Simulation summary

| compound | space group | system | theory | remark | result |
|---|---|---|---|---|---|
| pristine TiN(100) | - | (2,4-dimethylpentadienyl)(ethylcyclopentadienyl)ruthenium adsorbed on a full inhibitor layer of ethanol (bound by EtOH → C2H5O* + ½ H2; 6.7 per nm²), less one molecule per cell,, 1.78 nm² surface unit cell | transition-state theory on optB88-vdW//r²SCAN+rVV10 | not checked against measurements; with estimated vibrations | common logarithm of k_des in s⁻¹ for the molecularly adsorbed species leaving intact at 150 °C 9.4; common logarithm of k_des in s⁻¹ for the molecularly adsorbed species leaving intact at 250 °C 11.2; common logarithm of k_des in s⁻¹ for the molecularly adsorbed species leaving intact at 350 °C 12.4 |
| Si(001) 2×1 surface without co-adsorbates | - | reaction SnH2* → SnH* + H* (decomposition of an adsorbed fragment; the group's H moves to a surface Si atom that is bonded to its site) bridging neighbouring atoms of two dimers in one row (Si and Si), surface cell area 2.36 nm² | r²SCAN+rVV10 | - | zero-point energy difference between transition state and initial state -0.05 eV |
| CH3CH2C adsorbed on Si-terminated PtSi(011) (axes b < a < c) | - | - | optB88-vdW//rev-vdW-DF2 | the same calculation in rev-vdW-DF2 missed its lab check; the surface itself rearranges | formation energy referenced to gas-phase CH₄ and H₂ 2.94 eV |
| one oxygen atom incorporated on the silicon sublattice of CoSi₂ at 3.8 Å below the Co/Si-terminated (110) face | - | O displaced from the lattice site after relaxation | BEEF-vdW on rescaled rev-vdW-DF2 geometries | the same calculation in rev-vdW-DF2 missed its lab check on pure metals | E_f(O_Si) referenced to H₂O(g) − H₂(g) and solid Si 2.82 eV |
| H₂ interstitial in melt-quenched amorphous InGaZnO₄ (quench rate: 270 K/ps) | - | averaged over sites bordering voids | r²SCAN + transition-state theory | a learned potential made the glass; not checked against measurements | log₁₀(k/s⁻¹) of the lowest-barrier H₂ migration hop at 100 °C, q = 0 2.8; log₁₀(k/s⁻¹) of the lowest-barrier H₂ migration hop at 250 °C, q = 0 5.5; log₁₀(k/s⁻¹) of the lowest-barrier H₂ migration hop at 400 °C, q = 0 7.0 |
| gas-phase reaction TaF4(NEt2) → TaF4 + NEt2 | - | - | CCSD(T)//PBE0-D3(BJ) | not checked against measurements | bond-breaking enthalpy at 298 K 369.5 kJ/mol |
| amorphous In-Ga oxide (In:Ga = 3:1) | - | O atom (bonded to 2 In and 1 Ga; to 3 In and 1 Ga without the defect; 3.08 Å from the defect) at an O vacancy holding one H (charge -1; as H on metal; the missing O was bonded to 4 In; nearest metals Ga at 1.6 Å, In at 2.2 Å, In at 2.3 Å, In at 2.6 Å and In at 3.7 Å) | HSE06 on r²SCAN geometries | such values missed their lab check; a learned potential made the glass; it may ionize in a larger cell; metals trap two of the electrons, and in HSE06 such forms are almost never as stable as charge +1 | C_Q (e²qQ/h) of ¹⁷O 3.74 MHz |
| SiHCH₃ on Ru(0001) | - | - | rev-vdW-DF2 | a bond is so stretched that an adsorbate may be little more than its pieces | q_ads (Bader) 0.43 e; adsorbate-induced work function change, one adsorbate per 1.02 nm² -0.54 eV; highest harmonic vibrational frequency of the adsorbate 3035 cm-1 |
| (101) surface of α-cristobalite SiO₂ with a single-silanol density of 4.9 nm⁻² | - | C atom (in C8H21HfN2O; bonded to 3 H and C; one of 4 alike) of the adsorbed product of the step O-Hf(NEt2)3* + H2O → O-Hf(NEt2)2(OH)* + HNEt2 (earlier: Hf(NEt2)4 binds at O-H and loses NEt2 as HNEt2), θ = 0.61 nm⁻² | PBEsol ΔSCF on r²SCAN+rVV10 geometries | not checked against measurements; the product may have lower forms | core-level C 1s binding-energy shift (relative to C bonded to 3 H and C in gaseous Hf(NEt2)4) 0.00 eV |
| HfSiO₄ | I4₁/amd | V_O, total magnetization (μB): 1 for q = +1, 0 for q = 0 | r²SCAN | one charge is never the lowest (negative U); such values missed their lab check | emission FWHM at 0 K for electron capture in charge state +1 0.57 eV; free-to-bound emission linewidth at 0 K (hole capture in charge state 0) 0.57 eV |
| cleavage of the Ga–Sb bond by HBr in water for the Ga(OH)₂(H₂O)-SbH₂ cluster model of GaSb | - | 1 M pre-complexed etchant, +3 explicit H2O, direct reaction, no adduct formed | ωB97M-V/SMD//B3LYP-D4 | this method missed its lab check; the change with temperature is unreliable; a lower path may exist; the metal has fewer neighbors than in many solids, so may react far more easily than its film; the metal may hold too few waters; ωB97M-V's barriers on metals are below measured ones | activation free energy at 80 °C (largest rise from the reactants or any earlier minimum) 94.0 kJ/mol; log10 of the Eyring rate constant per bond (s⁻¹) at 80 °C and 1 M preassociated etchant -1.0 |
| amorphous Ga2O3 | - | O atom (bonded to 3 Ga; 3.12 Å from the defect) at an O vacancy holding one H (charge -1; as H on metal; the missing O was bonded to 3 Ga; nearest metals Ga at 1.3 Å, Ga at 1.6 Å, Ga at 2.6 Å, Ga at 3.5 Å and Ga at 3.5 Å) | LAK on r²SCAN geometries | such values missed their lab check; a learned potential made the glass; metals trap two of the electrons, and in HSE06 such forms are almost never as stable as charge +1 | C_Q (e²qQ/h) of ¹⁷O 4.51 MHz |